formula  symmetry  system  method  remark  result
amorphous In-Ga-Zn oxide (In:Ga:Zn = 2:1:2)  -  O atom (bonded to 2 In, 1 Ga and 1 Zn; 3.45 Å from the defect) at an O vacancy (charge 0; the missing O was bonded to 2 In and 2 Zn; nearest metals In at 2.0 Å, In at 2.2 Å, Zn at 2.6 Å, Zn at 3.1 Å and In at 3.7 Å)  HSE06 on r2SCAN geometries  such values missed their lab check; a learned potential made the glass; it may ionize in a larger cell  nuclear quadrupole coupling constant C_Q of ¹⁷O -0.80 MHz
a-InZnO (In:Zn = 5:1)  -  O atom (bonded to 3 In and 1 Zn; 2.85 Å from the defect) at an O vacancy holding one H (charge +1; as H on metal; the missing O was bonded to 3 In and 1 Zn; nearest metals In at 2.0 Å, Zn at 2.5 Å, In at 2.6 Å, In at 2.8 Å and In at 3.0 Å)  DFT-r2SCAN  such values missed their lab check; a learned potential made the glass  nuclear quadrupole coupling constant C_Q of ¹⁷O 1.14 MHz; quadrupolar asymmetry 0.73
wurtzite AlN with Sc on 37.5% of the cation sites  -  stress-free, one quasi-random Al30Sc18N48 cell, uniform polarization reversal through the layered hexagonal structure  DFT (LDA)  not checked against measurements  energy of the switched state relative to the initial state, with the dopant sites unchanged -0.5 meV per formula unit
aluminum nitride  -  molybdenum dopant on an aluminum site (Mo_{Al}), defects of charge +3 at 1 × 10²⁰ cm⁻³, no scattering by free electrons or holes  PBEsol (partly with r2SCAN force constants) + T-matrix and Boltzmann transport  the same calculation in r2SCAN missed its lab check on dopants that give free carriers; the defect's scattering is probably a little low; from a small supercell, whose images affect the defect strongly  avg. phonon-defect relaxation rate 1/τ_def (f = 2 THz) 1.9 ns⁻¹; avg. phonon-defect relaxation rate 1/τ_def (f = 3 THz) 15 ns⁻¹; avg. phonon-defect relaxation rate 1/τ_def (f = 4 THz) 110 ns⁻¹; avg. phonon-defect relaxation rate 1/τ_def (f = 6 THz) 170 ns⁻¹; avg. phonon-defect relaxation rate 1/τ_def (f = 8 THz) 160 ns⁻¹; avg. phonon-defect relaxation rate 1/τ_def (f = 12 THz) 200 ns⁻¹
silicon carbide  P63mc, #186  C on Si's site at the double Shockley stacking fault (6,2) on (0001), 4H phase, Zhdanov symbol read toward the Si-terminated face, defect charge 0, with respect to its quasi-cubic bulk site  r2SCAN (VASP)  not checked against measurements  site energy at 0.9 Å from the fault center toward the anion face (cubic stacking) 0.007 eV; site energy at 1.6 Å from the fault center toward the cation face (cubic stacking) 0.008 eV; site energy at 3.5 Å from the fault center toward the anion face (cubic stacking) 0.009 eV; site energy at 4.1 Å from the fault center toward the cation face (cubic stacking) 0.017 eV; segregation energy E_seg (negative if favourable) in locally hexagonal stacking, 13.5 Å from the fault centre on the anion-face side 0.044 eV
reorganized form of the bare monoclinic HfO2 (001) facet after HCl adsorption to a coverage of 0.9 nm⁻²  -  1.05 nm^2 surface supercell  RPBE//r2SCAN+rVV10  -  vacuum-level shift ΔE_vac from the unmodified surface, with the slab-interior potential as reference -0.27 eV
α-quartz silica  P3221, #154  carbon–hydrogen defect pair (C_{O}–H_{i}), charge -1, atom: Si with 3 O at 1.65 to 1.66 Å and 1 C at 1.73 Å, 1.7 Å from the defect  r2SCAN ΔSCF  such values missed their lab check; the frozen core may make Si's shifts 10 to 20% too large  Si 2p XPS chemical shift relative to the defect-free host -2.68 eV; Si 2p initial-state CLS vs. defect-free bulk -2.30 eV; final-state contribution to the Si 2p core-level shift relative to the perfect crystal -0.38 eV
amorphous In-Ga-Zn-O (In:Ga:Zn = 4:1:1)  -  O atom (bonded to 1 Ga and 3 Zn; 2.95 Å from the defect) at an O vacancy (charge 0; the missing O was bonded to 1 In, 1 Ga and 2 Zn; nearest metals Ga at 1.6 Å, In at 1.7 Å, Zn at 2.4 Å, Zn at 2.5 Å and Zn at 3.5 Å)  HSE06 on r2SCAN geometries  such values missed their lab check; a learned potential made the glass; the sign means little, as η is near 1  nuclear quadrupole coupling constant C_Q of ¹⁷O 1.83 MHz
InGaZnO4 (amorphous, quench rate = 270 K/ps)  -  O atom (bonded to 4 Zn; 2.85 Å from the defect) at an O vacancy (charge 0; the missing O was bonded to 2 In and 2 Zn; nearest metals Zn at 1.7 Å, In at 1.9 Å, In at 2.1 Å, Zn at 2.6 Å and Zn at 3.2 Å)  DFT-r2SCAN  not checked against measurements; a learned potential made the glass; with the core hole its sign may differ  initial-state ΔBE(O 1s) vs. the O mean in the defect-free film 0.12 eV; initial-state O 1s core-level shift (CLS) from the same atom's binding energy in the pristine structure 0.19 eV
Si0.5Ge0.5(100)-(2×1), with one Cl on each dimer atom  -  reaction Cl* + Ge2H6 → H* + GeH2(GeH3)Cl, 1.22 nm² cell  r2SCAN+rVV10  one random arrangement of the alloy  d(H–Si) of the new bond in the product 1.49 Å
disordered RuO2/Ru(0001) with 3.8 OH nm⁻², a stand-in for ruthenium's native oxide  -  reaction Ru(EtCp)2 → C14H17Ru* + H* (by C-H scission; Ru(EtCp)2 = bis(ethylcyclopentadienyl)ruthenium) at a full inhibitor layer of (dimethylamino)trimethylsilane (bound by SiMe3(NMe2) + H* → SiC3H9* + C2H7N; 2.5 per nm²), 1.57 nm² surface unit cell, gas-phase pressure of 10 Pa  transition-state theory on r2SCAN+rVV10  not checked against measurements; from a constrained structure, not a true saddle; one patch of a glass that a learned potential made; with estimated vibrations  activation energy of the reaction from the adsorbed state, from the local Arrhenius slope at 250 °C 2.37 eV; log10 of the attempt frequency for reaction from the adsorbed state in s⁻¹ at 250 °C 12.6; log10(k/s⁻¹) from the adsorbed state at 250 °C -10.2; log10 of forward reaction events per site per second at 250 °C, disregarding the reverse reaction -18.6
silicon–hydrogen bond cleavage by the OH⁻ ion in water for silicon modeled as a SiH(SiH3)2-H cluster  -  extra explicit waters: 2, etchant: 1 M, mechanism: associative  ωB97M-V/C-PCM//B3LYP-D4  this method missed its lab check; in ωB97M-V/SMD it lies below a neighboring minimum, so is no barrier from that side  Gibbs free energy of TS3 (H transfer) relative to the separated reactants at 25 °C 42.3 kJ/mol